DFT results

We ran r²SCAN on IrAlO4 (Cmmm) and found that its magnetic moment is 0.0 μ_B/atom.